Simulation summary

Task: estimate the SevenNet-0 (machine-learned potential) result for Hg2Zn3Se5 (space group No. 44).
Answer: modulus of rigidity (Hill average) 15.83 GPa, isotropic Young's modulus in the Voigt–Reuss–Hill (VRH) scheme 42.89 GPa, ν_VRH 0.354, longitudinal wave velocity of the polycrystalline aggregate 3.355 km/s, S-wave velocity of the polycrystalline material 1.593 km/s and elastic-constant Debye temperature T_D 179.2 K

Task: estimate the MACE-MPA-0 (machine-learned potential) result for In2SnBi2 (space group C2/m) (remark: doubtful).
Answer: heat of formation 0.0 eV per atom

Task: estimate the HSE06 result for Pt substituting for Cu in Cu2In2Sb (space group C2/m) (1 in 12).
Answer: substitution energy E_sub -1.2 eV

Task: estimate the GGA-PBEsol result for a L12 TiPd3(3 1 1) slab (space group No. 221) (4.7 Å thick film).
Answer: density of states within about 0.2 eV of the Fermi energy 0.593 states/eV per atom

Q: What does GGA-PBEsol give for a Sc5Co(1 0 0) slab (space group No. 12) (5.1 Å thick film)?
A: The surface formation energy is 1.2 J m⁻².

Q: What does PET-OMAD-S (machine-learned potential) give for CuPd5Au6In4 (space group No. 69)?
A: The compression modulus is 148 GPa.

Task: estimate the rev-vdW-DF2 result for a sheet of NaCN4H3O (space group Pmma) (2 layers).
Answer: VBM depth below vacuum 6.8 eV

Q: What does revTPSS give for Y3Ir2RhZn3 (space group No. 189)?
A: The density of states within about 0.4 eV of the Fermi energy is 0.500 states/eV per atom.

Task: estimate the PBEsol+U result for an Y(Am) center in a sheet of americium oxybromide (AmOBr) (25% Y-doped) (remark: doubtful).
Answer: density of states within about 0.4 eV of the Fermi energy 0.001 states/eV per atom

Task: estimate the MACE-MPA-0 (machine-learned potential) result for Ca6HfO8 (space group No. 225).
Answer: heat of formation -3.3 eV per atom

Task: estimate the WC result for a HfNb2Si2(1 0 1) slab (space group No. 127) (10.8 Å thick film) (remark: doubtful: it includes the strain energy of another functional's geometry).
Answer: surface formation energy 2.9 J m⁻²

Q: What does r²SCAN give for Ca3Ni2Ga4 (space group No. 12)?
A: The heat of formation is -0.5 eV per atom.

Task: estimate the r²SCAN+SOC result for Y6PtIn2 (space group No. 189).
Answer: density of states within about 0.4 eV of the Fermi energy 1.225 states/eV per atom

Task: estimate the r²SCAN result for a Ca2MgPd2(0 1 0) slab (space group No. 71) (11.7 Å thick film).
Answer: density of states within about 0.2 eV of the Fermi energy 0.480 states/eV per atom

Task: estimate the r²SCAN result for FeAl3Si2 (space group No. 108).
Answer: unit-cell edge length a 6.021 Å and c 9.460 Å

Task: estimate the r²SCAN+SOC result for a S(Se) center in In3Se4 (space group No. 215) (1 out of 16).
Answer: density of states within about 0.4 eV of the Fermi energy 0.340 states/eV per atom

Q: What does r²SCAN give for a neutral O(i) center in Ti5Si3N (space group No. 193) (36-site supercell, all Δμ = 0 relative to the elemental phases)?
A: The E_form is -2.0 eV.

Q: What does HSEsol give for a sheet of CaGe2As2 (space group No. 166) (3 monolayers) (remark: doubtful: the gap is so narrow that the bands may be crossed or inverted)?
A: The calculated lowest direct bandgap is 0.263 eV.

Q: What does r²SCAN+D3(BJ)-ATM give for a ScIn2N3(10-10) slab (space group No. 164) (11.3 Å thick film)?
A: The surface formation energy is 3.0 J m⁻².

Task: estimate the r²SCAN+SOC result for the (001) surface of Ta2PtPd4 (space group C2/m) (12.6 Å film).
Answer: density of states within about 0.2 eV of the Fermi energy 0.483 states/eV per atom

Q: What does HISS give for a Ni5GeAs2(0 0 1) slab (space group No. 71) (16.8 Å thick film)?
A: The calculated energy band gap is 0.0 eV.

Q: What does r²SCAN give for Mn3FeNi2 (space group No. 123) (remark: doubtful: it relaxed to a cell whose proportions differ from the given one's by over 8%)?
A: The heat of formation is -0.2 eV per atom.

Q: What does PET-OMAD-S (machine-learned potential) give for RhSn (space group No. 194)?
A: The heat of formation is -0.5 eV per atom.

Task: estimate the GGA-PBEsol result for a neutral V(Ba) center (4-fold site) in Ba3AuGa (space group No. 69) (30-site supercell, all Δμ = 0 relative to the elemental phases).
Answer: E_form 1.2 eV